Calculated properties

MnNiP4 (space group P2/m)
functional: AM05
electronic density of states near the Fermi level (within about 0.2 eV): 0.179 states/eV per atom

Zn4SnSb (space group P4/mmm)
functional: DFT-PBEsol
remark: doubtful
electronic density of states near the Fermi level (within about 0.2 eV): 0.285 states/eV per atom

Ru5Cu3 (space group P-6m2, No. 187), constrained to the Ru5Pt3 lattice
functional: HSEsol
electronic density of states near the Fermi level (within about 0.2 eV): 0.609 states/eV per atom

NbV5Sn2 (space group P-4m2, No. 115)
functional: DFT-HSE06
electronic density of states near the Fermi level (within about 0.2 eV): 0.868 states/eV per atom

iron(II) sulfide (space group P4/nmm, No. 129), -1% [100] uniaxial strain
functional: r2SCAN+D3(BJ)
electronic density of states near the Fermi level (within about 0.2 eV): 0.452 states/eV per atom
Fermi velocity averaged over the Fermi surface: 3.544 10⁵ m/s
elastic strain energy: 0.350 meV/atom
uniaxial normal stress (compression negative): -0.772 GPa

CuSbS (space group Pmn2_1, No. 31)
functional: DFT (LDA)
electronic density of states near the Fermi level (within about 0.2 eV): 0.335 states/eV per atom

YMgPd6 (space group P4/mmm, No. 123)
functional: DFT-PBEsol
electronic density of states near the Fermi level (within about 0.2 eV): 0.926 states/eV per atom
arithmetic mean of the Voigt and Reuss shear moduli: 51.19 GPa
polycrystalline Young's modulus (Hill): 137.7 GPa
stiffness matrix element C11: 186.4 GPa
stiffness matrix element C12: 124.7 GPa
stiffness matrix element C13: 131.2 GPa

CoRh2Zn (space group Cmmm), on the lattice of IrRh2Zn
functional: DFT-PBEsol
electronic density of states near the Fermi level (within about 0.2 eV): 1.460 states/eV per atom
Fermi velocity averaged over the Fermi surface: 2.634 10⁵ m/s
spin polarisation near the Fermi level: -26.41 %
largest local spin magnetic moment μ_spin: 1.603 μB